Calculated properties

Within DFT-r2SCAN, a Sb substitutional on Se in Bi2Sc2K2Se in I4/mmm, #139 (1 in 5) is found to have a substitution energy of 2.86 eV.
A Ta substitutional on Zr (site 4 of 4) in Zr4Sr4O11 in P1, #1 (1 in 8) was studied in DFT-r2SCAN, where its substitution energy equals 2.58 eV.
An Ag substitutional on Si in beta-Si3N4 (1 in 18) was studied in DFT-PBEsol, where its substitution energy equals 10.00 eV.
A Ga substitutional on Zn in ZnLi2Si in P-3m1, #164 (1 in 18) was studied in optB86b-vdW (remark: doubtful: it includes the strain energy of another functional's geometry), where its substitution energy equals 0.16 eV.